Formula, Space group, System, Theory, Remark, Result
Y₂Au₂Pb intermetallic, P4₂/mnm, "(100) surface plane, 15.9-Å-thick slab", GGA-PBEsol, -, average DOS within approximately ±0.4 eV of the Fermi level 0.582 states/eV per atom
L12 Fe₃Pt, -, "substitutional Ti on the Pt site, site fraction 1/8", r²SCAN, doubtful, a 3.743 Å; average distance from the dopant site to its 12 nearest neighbors 2.657 Å; relative change in volume per atom -0.022 %
TaNb₃Mo intermetallic, P-1, "(100) surface plane, 10.3-Å-thick slab", r²SCAN, -, workfunction 3.76 eV
CaLaCo4As4, P4/mmm, -, GGA-PBEsol, -, stiffness matrix element C13 91.77 GPa; stiffness matrix element C33 105.9 GPa; stiffness matrix element C44 69.84 GPa; maximum site-projected spin moment 0.665 μB; ν_VRH 0.295; vL (polycrystal) 4.860 km/s